Simulation summary

- orthorhombic MgSb2Sn2 (space group No. 36), 121Sb Mössbauer effect: r2SCAN+rVV10 mean isomer shift δ with respect to InSb -1.05 mm/s
- monoclinic IrRhSb6 (space group No. 12), 121Sb Mössbauer effect: r2SCAN+rVV10 mean isomer shift δ with respect to InSb -0.20 mm/s
- Sm2Mn3Sb4S12 (space group P-1), 121Sb Mössbauer spectrum: r²SCAN mean isomer shift δ with respect to InSb -6.47 mm/s
- triclinic KSb2Se4 (space group No. 2), 121Sb Mössbauer effect: r2SCAN+rVV10 mean isomer shift δ with respect to InSb -4.94 mm/s
- orthorhombic Ba2CuSb3 (space group No. 69), 121Sb Mössbauer effect: r2SCAN+rVV10 mean isomer shift δ with respect to InSb -0.35 mm/s
- orthorhombic Cd2Mg2RbSb3 (space group No. 47), 121Sb Mössbauer effect: r2SCAN+rVV10 mean isomer shift δ with respect to InSb 0.39 mm/s
- trigonal InSb2Se3 (space group No. 164), 121Sb Mössbauer effect: r2SCAN+rVV10 mean isomer shift δ with respect to InSb -4.90 mm/s
- SrIrSb2 (space group Immm), 121Sb Mössbauer spectrum: r2SCAN+rVV10 mean isomer shift δ with respect to InSb 0.58 mm/s